Q: What does r²SCAN-D4/SMD//B3LYP-D4 give for the aqueous cleavage of the Si-O bond of Si(OH)3-OSO2OH (a cluster model of SiO2 in sulfuric acid) by H2PO4⁻ (3 further explicit waters, etchant at 1 mol/L, associative path) (remark: this method missed its lab check; the change with temperature is unreliable)?
A: The per-bond log10 TST rate (rate in s⁻¹) for 1 M etchant at T = 80 °C is 8.4 and the per-bond log10 TST rate (rate in s⁻¹) for 1 M etchant at T = 160 °C is 9.2.

Q: What does DD-r²SCAN give for C_{i}-Bi_{Si} in c-Si (net spin 0 μB at charge +1 and 1 μB at charge 0, in a metastable form at charge 0)?
A: The ε(+/0) − Ev is 0.58 eV and the Ec − ε(+/0) is 0.57 eV.

Q: What does PBEsol give for V_{O}-C_{O} in C-type O3Y2 (in the lowest form on its migration path) (remark: a rival form or path lies close; not checked against measurements)?
A: The relaxation volume (charge state -2, electron reservoir at the VBM) is 10.6 Å³ and the Ω_rel for q = -2 with EF at the conduction-band minimum is 2.4 Å³.

Task: estimate the HSE06+D3(BJ) result for an O vacancy near the interface of amorphous Al2O3 on monolayer MoS2 (2.8 Å into the amorphous Al2O3 from interface 2, at a site bonded to 3 Al) (remark: one site in one model; one charge is only metastable; a nearby site is lower; a lower state of another sort isn't counted; includes a wider rearrangement of the stack; a lower structure may be missing; this method missed its lab check).
Answer: E(+2/+1) − Ev, 1L-MoS2 2.43 eV, E_CBM(monolayer MoS2) − ε(+2/+1) -0.31 eV, Fermi level above the amorphous Al2O3 VBM at which charge states +2 and +1 have equal formation energy 3.43 eV and (+2/+1) charge transition level below the CBM of amorphous Al2O3 2.01 eV